DFT results

Zr5Sb3As [No. 193], bismuth dopant on an antimony site, substitution level 1/12 by DFT (r2SCAN) -> lattice parameter along the a axis 8.651 Å, length of lattice vector c 5.947 Å, average bond length at the dopant site (13 nearest neighbors) 3.250 Å, atomic volume change ΔΩ/Ω0 0.455 %
Ba2CoReO6 [Fm-3m], Nb substituting for Re, 1 in 4 by DFT (r2SCAN) (remark: not the ground state) -> lattice parameter along the a axis 8.083 Å, average bond length at the dopant site (6 nearest neighbors) 2.001 Å, atomic volume change ΔΩ/Ω0 0.408 %
Ni9Fe2Cr [No. 123] by DFT-PBEsol -> lattice parameter along the a axis 3.488 Å, length of lattice vector c 10.48 Å
B2 OsSi by DFT (r2SCAN) -> lattice parameter along the a axis 2.935 Å [lab value: a = 2.963 Å (CsCl type)]